Calculated properties

formula	symmetry	functional	result	measured
AlPt$_3$Y$_2$	No. 194	r²SCAN	ρ × λ (worst axis) 27.0 ×10⁻¹⁶ Ω m²	-
OY$_4$	No. 15	r2SCAN+rVV10	mean Bader basin volume V$_{Bader}$ of Y 32.4 Å³; mean Bader basin volume V$_{Bader}$ of O 14.1 Å³	-
Au$_6$Cu$_5$V	No. 71	r²SCAN	cell volume per atom 14.9 Å3/atom	-
Fe$_3$Pt	No. 225	r²SCAN	net spin moment 2.35 μB per atom	Fe3Pt (Cu3Au type, Pm-3m): saturation moment per atom = 2.24 μB (0 K, ordered state)
Ba$_5$O$_{11}$Ta$_2$	No. 15	r2SCAN+SOC	spin-splitting energy ΔE (VB) 0.00 meV; spin-splitting parameter α of the valence band 0.00 eV Å; conduction band spin-splitting energy 0.00 meV; linear spin-splitting coefficient of the conduction band 0.00 eV Å	-
Ni2ZnGa	P4/mmm	r²SCAN	ΔE$_f$ -0.32 eV atom⁻¹	-
Al$_{12}$Ca$_2$Cu$_5$	No. 166	r²SCAN	electric field gradient (EFG) V$_{zz}$ at calcium nuclei 0.10 ×10²¹ V/m²; quadrupole asymmetry parameter for calcium 0.00; Ca quadrupolar coupling constant C$_Q$ (absolute value) 0.098 MHz; highest Ca NQR frequency 0.021 MHz	-
Li$_5$CmO$_5$	No. 12	r²SCAN	plasma frequency 1.84 eV; square root of the mean-square Fermi velocity 2.20 ×10⁵ m/s; ρ$_{0λ}$ product 49.4 ×10⁻¹⁶ Ω m²; ω$_p$,min 0.38 eV; highest plasma frequency ω$_p$ in any direction 3.01 eV; product of resistivity and electron mean free path along the most favourable axis 25.9 ×10⁻¹⁶ Ω m²	-
AuMnNiPd	No. 119	r²SCAN	density 12 g/cc	-
NiS$_6$Ta$_3$	No. 182	r²SCAN	net spin moment 0.00 μB per atom	-
Cr$_2$O$_8$SrY	No. 22	r2SCAN+U	electron effective mass along a 2.6 m0; effective mass of electrons along the crystallographic b axis 2.8 m0; effective mass of electrons along the crystallographic c axis 5.7 m0	-
AgRu(PO4)2	C2/m	r²SCAN	compression modulus 52 GPa	-